Computed values

According to GGA-PBEsol, tetragonal Hf4CN2 in I4/mmm has a V/N of 13.4 Å³ per atom.
According to GGA-PBE, Ga2AlBAs4 in Pm has a V/N of 21.0 Å³ per atom.